DFT results

compound & space group & case & theory & remark & result \\
\hline
Y2InSbO7 & Ama2 & on the lattice of Y2InBiO7 & r²SCAN & - & average nearest-neighbor distance ⟨dNN⟩ 2.078 Å; Sb-site bond length averaged over the 6 nearest neighbours 1.992 Å \\
As2 Ga4 P1 Sb1 & P-4m2 & - & GGA-PBEsol & - & elastic stiffness constant C13 48.16 GPa; elastic stiffness constant C33 104.7 GPa; elastic stiffness constant C44 50.57 GPa; isotropic Poisson ratio (VRH) 0.247; empirically predicted hardness HV 6.200 GPa; polycrystalline P-wave velocity 4.866 km/s \\
Ag3 Al6 In1 & P-3m1 & - & SevenNet-l3i5 (machine-learned potential) & doubtful: it relaxed to a cell whose proportions differ from the given one's by over 8%; without LO-TO splitting & top zone-centre optical mode 289 cm-1 \\
Mo1 V4 & R-3m & at 12 GPa & r²SCAN & - & average DOS within approximately ±0.2 eV of the Fermi level 1.272 states/eV per atom \\
Ba2 Ca1 O4 Sr1 & P2/m & +5.4% shear strain between [100] and [010] & HSE06+BSE & - & refractive index at 589 nm including excitonic effects 2.095 \\
As1 O10 P1 Ta2 & P-4m2 & - & r2SCAN+D3(BJ) & doubtful: it includes the strain energy of another functional's geometry & formation energy -2.5 eV per atom \\
L12 CrNi₃ & - & -2% uniaxial strain along [001] & MEAM (force field) & - & average volume per atom 11 Å³/atom \\
Br2 Cs1 In1 & R-3m & +1.5% biaxial strain in the (0001) plane & GGA-PBEsol & - & average volume per atom 40 Å³/atom \\